crystal & symmetry & case & method & remark & result \\
\hline
chalcopyrite MgSiAs2 & I-42d & - & GGA-PBE & doubtful & ε$_{∞}$ (isotropic average) 10.26; isotropically averaged refractive index n(λ → ∞) 3.204 \\
lithium hexafluorophosphate & R$\bar{3}$ & - & r2SCAN meta-GGA & - & computed VBM–CBM gap 9.05 eV \\
VSnS4 & P2/m & -1.6% uniaxial strain along [001] & DFT-LDA & - & N(E) within ~0.2 eV of E$_{F}$ 0.439 states/eV per atom; spin polarization ratio near the Fermi energy 40.30 %; maximum site-projected spin moment 0.744 μ_B; elastic strain energy 2.025 meV per atom; axial stress under uniaxial loading (tensile positive) -2.233 GPa \\
Sr$_{2}$TiSnO$_{6}$ & Fm$\bar{3}$m & +1% biaxial strain parallel to (110) & rigid-ion Morse (force field) & - & elastic strain energy 2.528 meV per atom; ⟨σ$_{∥}$⟩ (tension positive) 3.132 GPa \\
Mg4ZnO5 & C2/m & - & MACE-MPA-0 (machine-learned potential) & - & mean atomic volume 9.7 Å3/atom \\
In3AlO6 & Cm & - & GGA-PBEsol & - & ΔH$_{f}$ -1.90 eV/atom \\
NaLaHf$_{2}$O$_{6}$ & P4/mmm & - & SevenNet-0 (machine-learned potential) & - & wavenumber of the lowest-lying optical phonon at the Brillouin zone centre (negative if imaginary) -64.95 cm^-1 \\
SnGe$_{2}$SiO$_{8}$ & Cmm2 & - & PET-OMat-S (machine-learned potential) & without LO-TO splitting & top zone-centre optical mode 800 cm^-1 \\
TiSnS$_{4}$ & - & two-dimensional crystal, in-plane ε$_{xx}$ = ε$_{yy}$ = +2% & GGA-PBE & - & CBM depth below vacuum 6.34 eV \\
BiSbI6 & - & sheet, +1% uniaxial strain along a shortest lattice vector & DFT-LDA & - & direction-averaged hole mass m$_{h}$ (harmonic mean) 1.403 mₑ; elastic strain energy 0.271 meV per atom; 2D uniaxial stress σ (positive in tension) 0.144 N/m \\
Ru$_{3}$Ir$_{5}$ & Amm2 & +1.2% biaxial strain parallel to (001) & GGA-PBEsol & - & elastic strain energy 8.623 meV per atom; ⟨σ$_{∥}$⟩ (tension positive) 8.411 GPa \\
NbWO$_{4}$ & Cmmm & -1.2% biaxial strain parallel to (001) & PET-MAD-S 1.6 (machine-learned potential) & - & elastic strain energy 5.974 meV per atom; ⟨σ$_{∥}$⟩ (tension positive) -6.873 GPa \\